[r²SCAN] Sc2InS4 (space group C2/m), (100) surface plane: surface energy per unit area = 0.5 J m-2
[r2SCAN+rVV10] PtAg2H2 (space group Cmcm), (010) surface plane: surface energy per unit area = 0.2 J m-2
[r²SCAN] Ti3CN (space group C2/m), (131) surface plane: surface energy per unit area = 2.0 J m-2
[r2SCAN+rVV10] LiBeP (space group P63mc), (10-10) surface: surface energy per unit area = 1.1 J m-2
[r²SCAN] beryllium orthosilicate (Be2SiO4) (space group R-3), (11-20) surface plane: surface energy per unit area = 1.8 J m-2
[r²SCAN] CaCd3Ti2Sn2O12 (space group P1), (001) surface: surface energy per unit area = 1.2 J m-2
[r²SCAN] GeSb3O6 (space group P21), (001) surface plane: surface energy per unit area = 0.3 J m-2
[r²SCAN] Mg5Ga3 (space group I4/mcm), (001) surface plane: surface energy per unit area = 0.7 J m-2
[r²SCAN] Mg3Ga3N5 (space group R3m), (0001) surface plane (remark: may be polar): surface energy per unit area = 1.7 J m-2
[r²SCAN] ScGaS3 (space group P61), (10-10) surface plane: surface energy per unit area = 0.5 J m-2
[r2SCAN+rVV10] gallium monophosphide (GaP), (311) surface plane (remark: may be polar): surface energy per unit area = 1.3 J m-2; vs experimental value: GaP (F-43m): surface energy 0.94 J/m² ((110) face, fracture energy, fracture experiments)
[r2SCAN+rVV10] W5Mo (space group Cmmm), (113) surface plane: surface energy per unit area = 3.8 J m-2
[r²SCAN] AgAlSi2As2P2 (space group P-4), (103) surface plane (remark: may be polar): surface energy per unit area = 0.8 J m-2
[r²SCAN] Ca6FeN5 (space group R3c), (01-18) surface plane: surface energy per unit area = 0.9 J m-2
[r2SCAN+rVV10] Y2NbC2 (space group P-3m1), (10-14) surface plane: surface energy per unit area = 2.0 J m-2
[GGA-PBEsol] PdHgAs (space group I4/mmm), (112) surface plane: surface energy per unit area = 0.7 J m-2
[r²SCAN] Os4Al4Ge3 (space group P-4c2), (001) surface plane: surface energy per unit area = 2.2 J m-2
[r2SCAN+rVV10] ZnIn2GeN4 (space group I-42m), (101) surface plane: surface energy per unit area = 2.2 J m-2
[r2SCAN+rVV10] HfNb5 (space group P-3m1), (10-13) surface plane: surface energy per unit area = 2.5 J m-2
[r²SCAN] Hf6CN (space group P-31c), (11-22) surface plane: surface energy per unit area = 2.1 J m-2
[r²SCAN] Zr2CoNiGeSb (space group I212121), (112) surface, no spin (remark: may be polar): surface energy per unit area = 1.9 J m-2
[r2SCAN+rVV10] Zn4In15GaO4N16 (space group P1), (110) surface: surface energy per unit area = 1.5 J m-2
[r2SCAN+rVV10] TeSe5 (space group P1), (02-1) surface plane: surface energy per unit area = 0.2 J m-2
[r²SCAN] KBa3Zr2Nb2O12 (space group P-4m2), (102) surface plane: surface energy per unit area = 1.4 J m-2
[r²SCAN] Rb3ReO5 (space group P-1), (100) surface: surface energy per unit area = 0.2 J m-2
[r²SCAN] TaMo (space group P4/nmm), (103) surface: surface energy per unit area = 3.1 J m-2
[r²SCAN] chalcopyrite CuAlSe2 (space group I-42d), (110) surface: surface energy per unit area = 0.5 J m-2
[r²SCAN] Mg4Cu20CdZn15 (space group R-3m), (01-15) surface: surface energy per unit area = 1.2 J m-2
[r²SCAN] ruthenium monocarbide (RuC) (space group F-43m), (211) surface plane (remark: may be polar): surface energy per unit area = 2.6 J m-2
[r²SCAN] Mg4SiN4 (space group Cmcm), (111) surface: surface energy per unit area = 1.4 J m-2
[r2SCAN+rVV10] CsNaGd2S4 (space group R-3m), (0001) surface plane: surface energy per unit area = 0.5 J m-2
[r²SCAN] Th3RuAsO5 (space group P4/nmm), (102) surface: surface energy per unit area = 1.2 J m-2